reaction Ru(C2H5)Cp(CO)2* → Ru(cyclo[CCHCHCHCH])(C2H5)(CO)2* + H* on Ru(10-11) / harmonic transition-state theory on rev-vdW-DF2 (remark: this method missed its lab check on barriers) / log10(k1/s⁻¹), forward step, T = 200 °C 11.4 / log10(k1/s⁻¹), forward step, T = 300 °C 11.6 / log10(k1/s⁻¹), forward step, T = 400 °C 11.8 / log10 of the reactive uptake coefficient per gas-surface collision at T = 300 °C 0.0
CH3N(CH)CHCN(CH2)CH3(a) → CH3N(C)CHCN(CH2)CH3(a) + H(a) on the Co(0001) facet / harmonic transition-state theory on RPBE//rev-vdW-DF2 / log10(k1/s⁻¹), forward step, T = 200 °C 7.6 / log10(k1/s⁻¹), forward step, T = 300 °C 8.5 / log10(k1/s⁻¹), forward step, T = 400 °C 9.2 / 300 °C reverse rate constant per site at unit coverages, log10(k/s⁻¹) 2.2
the reaction CpH* → (Cp)* + H* on Mo(110) / harmonic transition-state theory on rev-vdW-DF2 (remark: this method missed its lab check on barriers) / log10(k1/s⁻¹), forward step, T = 200 °C 12.0 / log10(k1/s⁻¹), forward step, T = 300 °C 12.2 / log10(k1/s⁻¹), forward step, T = 400 °C 12.4 / 300 °C reverse rate constant per site at unit coverages, log10(k/s⁻¹) 5.2 / log10 of the reactive uptake coefficient per gas-surface collision at T = 300 °C 0.0
SiH2N(CH3)2* dissociation to SiHN(CH3)2* + H* on Si-terminated PtSi(011) (cell axes ordered b < a < c) / harmonic transition-state theory on RPBE//rev-vdW-DF2 / log10(k1/s⁻¹), forward step, T = 200 °C 3.5 / log10(k1/s⁻¹), forward step, T = 300 °C 5.2 / log10(k1/s⁻¹), forward step, T = 400 °C 6.4 / 300 °C reverse rate constant per site at unit coverages, log10(k/s⁻¹) 1.5